tetragonal La₂ZrInO (space group P4/mmm) was studied in PBEsol, where its basal-plane resistivity scaling figure of merit (ρ<sub>0λ</sub>) equals 18.46 10⁻¹⁶ Ω m², its c-axis resistivity–mean free path product equals 11.53 10⁻¹⁶ Ω m², its Poisson's ratio from the Hill-averaged bulk and shear moduli equals 0.320, its polycrystalline longitudinal elastic wave velocity v<sub>l</sub> equals 4.232 km s⁻¹, its polycrystalline transverse sound velocity equals 2.178 km s⁻¹ and its Debye temperature Θ<sub>D</sub> from the average sound velocity equals 256.0 K.
Si<sub>3</sub>C (space group P3m1, No. 156) (under 10 GPa) was studied in GFN1-xTB (tight binding), where its electronic DOS in a window of about ±0.2 eV centered on the Fermi energy equals 0.139 states/eV per atom.